DFT results

LaBiAl2O6 [P4/mmm, tetragonal] by r²SCAN (remark: doubtful) -> effective mass of electrons 0.73 m_0
Mg5S2Se2Te [I4mm, tetragonal] by PBE -> effective mass of electrons 0.37 m_0
Mg3ScGaO6 [R3m, rhombohedral] by r²SCAN -> effective mass of electrons 0.51 m_0
SbSI [Pnma, orthorhombic], +2.25% [001] uniaxial strain, lateral dimensions fixed by PBE+D3(BJ) -> effective mass of electrons 0.35 m_0
Lu2InGaO6 [P-6m2, hexagonal] by r²SCAN -> effective mass of electrons 0.36 m_0
Mg2CrSeO8 [Amm2, orthorhombic], at the lattice parameters of Mg2CrWO8 by PBEsol -> effective mass of electrons 2.84 m_0
Sc6Se2Te7 [C2/m, monoclinic] by r2SCAN+D3(BJ) (remark: doubtful) -> effective mass of electrons 0.54 m_0
BaAl2ZrO6 [R32, rhombohedral] by r²SCAN (remark: doubtful) -> effective mass of electrons 1.59 m_0
MnNiF4 [Cmmm, orthorhombic] by PBE+U -> effective mass of electrons 2.36 m_0
anatase TiO2 [I41/amd] by LDA -> effective mass of electrons 0.54 m_0 [lab value: electron mass 1 m_e (anatase, approximate)]
CdZn5S3Se3 [P3m1] by GLLB-SC -> effective mass of electrons 0.15 m_0
As2Se3 [C2/m, monoclinic], +2% [001] uniaxial strain, lateral dimensions fixed by PBE+D3(BJ) -> effective mass of electrons 0.22 m_0 [lab value: unstrained As2Se3 (phase not stated): electron mass 0.36 m_e]
Al7P6As [Cm, monoclinic] by PBEsol (remark: doubtful) -> effective mass of electrons 0.32 m_0
Al2PAs [P-4m2, tetragonal], at the lattice parameters of Ga2PAs by LDA -> effective mass of electrons 0.28 m_0
Sc2InAlN4 [Pmmm], at 20 GPa by r²SCAN -> effective mass of electrons 0.31 m_0
NbN [I4_1md, tetragonal] by PBEsol (remark: doubtful: the gap is so narrow that the bands may be inverted) -> effective mass of electrons 0.47 m_0
BAl3As4 [Amm2, orthorhombic], +1.5% (100) biaxial strain by PBEsol (remark: doubtful: the gap is so narrow that the bands may be inverted) -> effective mass of electrons 0.10 m_0
AlGaB2N4 [Amm2, orthorhombic], +2% [001] uniaxial strain, lateral dimensions fixed by LDA -> effective mass of electrons 0.49 m_0
kyanite (Al2SiO5) [P-1, triclinic], uniaxial [001] strain of -1.5% by r²SCAN -> effective mass of electrons 0.42 m_0
PtS2, sheet by r²SCAN -> effective mass of electrons 0.40 m_0
Ge3Si5 [Amm2, orthorhombic] by PBEsol (remark: doubtful: the gap is so narrow that the bands may be inverted) -> effective mass of electrons 0.34 m_0
Sc2Ga3AlN6 [P2/m, monoclinic] by PBE -> effective mass of electrons 0.24 m_0
alpha-PbO [P4/nmm] by LDA -> effective mass of electrons 0.25 m_0
Rb4HfSe4 [P-43m] by optB88-vdW -> effective mass of electrons 0.38 m_0
Al2GeSiO7 [Cm, monoclinic] by PBE -> effective mass of electrons 0.45 m_0
MgLaAlO4 [I4mm, tetragonal] by PBE -> effective mass of electrons 0.34 m_0
ZnCdSSe [Pm] by PBE -> effective mass of electrons 0.10 m_0
TiSiO4 [F-43m], started as F-43m by AM05 -> effective mass of electrons 3.65 m_0
LaY5Al2O12 [Cm], +3.38% shear strain between [001] and [010] by LDA -> effective mass of electrons 0.49 m_0
W3MoS7Se [P3m1, trigonal], uniaxial [1-100] strain of -0.5% by PBE+D3(BJ) (remark: doubtful) -> effective mass of electrons 0.58 m_0
quartz (SiO2) [P3_221, trigonal], external pressure of 6 GPa by PBE -> effective mass of electrons 0.48 m_0 [lab value: SiO2 (amorphous): electron mass 0.5 m_e (film, tunnelling effective mass, thermally grown thin oxide, Fowler-Nordheim tunnelling)]
HfZrO4 [R-3m, rhombohedral] by LDA (VWN) -> effective mass of electrons 0.86 m_0